Calculated properties

the gas-phase dissociative ionization e⁻ + GeCl(OEt) → GeCl⁺ + OEt + 2 e⁻
functional: CCSD(T)//ωB97X-D3(BJ)
remark: not checked against measurements; a structure keeps a stray imaginary mode
thermochemical threshold energy at 0 K: 11.39 eV

the gas-phase dissociative ionization e⁻ + Ti(OMe)3(SMe) → Ti(OMe)3 + SMe⁺ + 2 e⁻
functional: B2GP-PLYP-D3(BJ)//ωB97X-D3(BJ)
remark: not checked against measurements
thermochemical threshold energy at 0 K: 12.16 eV

O⁻ formation via the gas-phase ion-pair process RhO + e → O⁻ + Rh⁺ + e
functional: B2GP-PLYP-D3(BJ)//ωB97X-D3(BJ)
remark: not checked against measurements; an atom's spin-orbit lowering may be too small
thermochemical threshold energy at 0 K: 10.29 eV

gas-phase dissociative electron attachment e⁻ + Mg(EtCp) → Mg + EtCp⁻
functional: CCSD(T)//ωB97X-D3(BJ)
remark: not checked against measurements
thermochemical threshold energy at 0 K: 0.18 eV

gas-phase dissociative electron attachment e⁻ + BH(NMe2)2 → BH(NMe2) + NMe2⁻
functional: PBE0-D3(BJ)//ωB97X-D3(BJ)
remark: not checked against measurements
thermochemical threshold energy at 0 K: 4.24 eV

gas-phase ion-pair formation e⁻ + 1-C6H12 → nPr⁺ (rearranged) + allyl⁻ + e⁻, parent molecule: 1-hexene, allyl: allyl radical
functional: PBE0-D3(BJ)//ωB97X-D3(BJ)
remark: not checked against measurements
thermochemical threshold energy at 0 K: 9.76 eV

polar dissociation of an isolated Pt(CO)$_{2}$(PH$_{3}$) molecule to Pt(CO)$_{2}$⁻ and PH$_{3}$⁺ by electron impact
functional: PBE0-D3(BJ)//ωB97X-D3(BJ)
remark: not checked against measurements
thermochemical threshold energy at 0 K: 9.66 eV

gas-phase dissociative ionization e⁻ + GaH2Me → GaH2 + CH3⁺ + 2 e⁻
functional: ωB97M-V//ωB97X-D3(BJ)
remark: not checked against measurements
thermochemical threshold energy at 0 K: 12.95 eV

CF⁻ formation through loss of neutral CH in DEA to gaseous C$_{2}$HF, parent molecule: fluoroacetylene
functional: PBE0-D3(BJ)//ωB97X-D3(BJ)
remark: not checked against measurements
thermochemical threshold energy at 0 K: 7.06 eV

gas-phase dissociative electron attachment e⁻ + Ti(vinyl)(OMe)3 → Ti(OMe)3⁻ + C2H3
functional: ωB97M-V//ωB97X-D3(BJ)
remark: not checked against measurements
thermochemical threshold energy at 0 K: 2.60 eV

O⁻ production by DEA to gas-phase POF with PF as the neutral fragment
functional: CCSD(T)//ωB97X-D3(BJ)
remark: not checked against measurements
thermochemical threshold energy at 0 K: 5.62 eV

the gas-phase dissociative electron attachment e⁻ + ZnCl(iPr-amd) → Zn(iPr-amd) + Cl⁻, iPr-amd: N,N'-diisopropylacetamidinato
functional: ωB97M-V//ωB97X-D3(BJ)
remark: not checked against measurements
thermochemical threshold energy at 0 K: 1.15 eV

process SnF(OH)$_{2}$(g) + e⁻ → Sn(OH)$_{2}$(g) + F⁺(g) + 2e⁻
functional: ωB97M-V//ωB97X-D3(BJ)
remark: not checked against measurements
thermochemical threshold energy at 0 K: 20.31 eV

the gas-phase dissociative ionization e⁻ + NbF3 → NbF2⁺ + F + 2 e⁻
functional: B2GP-PLYP-D3(BJ)//ωB97X-D3(BJ)
remark: not checked against measurements; a ground state's spin is unsure
thermochemical threshold energy at 0 K: 13.76 eV

F⁻ production by DEA to gas-phase CoF(CO)$_{2}$ with Co(CO)$_{2}$ as the neutral fragment
functional: B2GP-PLYP-D3(BJ)//ωB97X-D3(BJ)
remark: not checked against measurements; the double hybrid and the other functionals disagree; spin-contaminated
thermochemical threshold energy at 0 K: 0.20 eV

gas-phase ion-pair formation e⁻ + MgEt(OH) → Mg(OH)⁻ + C2H5⁺ + e⁻
functional: CCSD(T)//ωB97X-D3(BJ)
remark: not checked against measurements
thermochemical threshold energy at 0 K: 9.38 eV

gas-phase DI process e⁻ + HC$_{3}$N → 2e⁻ + NCC⁺ + CH, parent molecule: cyanoacetylene
functional: ωB97M-V//ωB97X-D3(BJ)
thermochemical threshold energy at 0 K: 20.02 eV

gas-phase dissociative electron attachment e⁻ + SiH2(nBu) → SiH2⁻ + nBu
functional: CCSD(T)//ωB97X-D3(BJ)
remark: not checked against measurements
thermochemical threshold energy at 0 K: 1.52 eV

gas-phase electron-impact dissociative ionization IrI(CO) + e⁻ → CO⁺ + IrI + 2e⁻
functional: r2SCAN-D4//ωB97X-D3(BJ)
remark: not checked against measurements; a ground state's spin is unsure
thermochemical threshold energy at 0 K: 16.66 eV

polar dissociation of an isolated WCl$_{5}$(C$_{2}$H$_{4}$) molecule to WCl$_{5}$⁻ and C$_{2}$H$_{4}$⁺ by electron impact
functional: B2GP-PLYP-D3(BJ)//ωB97X-D3(BJ)
remark: not checked against measurements
thermochemical threshold energy at 0 K: 7.41 eV

the gas-phase dissociative ionization e⁻ + SnBr2I → SnBr2⁺ + I + 2 e⁻
functional: B2GP-PLYP-D3(BJ)//ωB97X-D3(BJ)
remark: not checked against measurements
thermochemical threshold energy at 0 K: 10.35 eV

gas-phase dissociative ionization e⁻ + AlMe2(nBu) → AlMe(nBu) + CH3⁺ + 2 e⁻
functional: B2GP-PLYP-D3(BJ)//ωB97X-D3(BJ)
remark: not checked against measurements
thermochemical threshold energy at 0 K: 13.24 eV

gas-phase dissociative ionization e⁻ + SiCpH2 → SiH2⁺ + Cp + 2 e⁻
functional: r2SCAN-D4//ωB97X-D3(BJ)
remark: not checked against measurements
thermochemical threshold energy at 0 K: 11.12 eV

dissociative attachment process e + POBr$_{3}$ → O + PBr$_{3}$⁻ in the gas phase
functional: B2GP-PLYP-D3(BJ)//ωB97X-D3(BJ)
remark: not checked against measurements
thermochemical threshold energy at 0 K: 3.37 eV